Calculated properties

Crystal, Space group, System, Method, Surface formation energy [J m-2]
Fe7Pt6(11-26), R-3m, -, r²SCAN, 1.99
FeCo5Al4(111), P4/mmm, -, r²SCAN, 2.52
lanthanum stannate(100), P-1, -, r²SCAN, 0.83
AgCuMgSiTe4(102), I-4, -, r²SCAN+rVV10, 0.47
ThCo2Ni3(201), Cmmm, -, r²SCAN, 2.03
Ti2SnN(20-21), P63/mmc, -, r²SCAN, 1.37
YSc2O4, Cmcm, (131) surface, r²SCAN, 1.29
Sr2BiVO6(130), Cmc21, -, r²SCAN, 0.55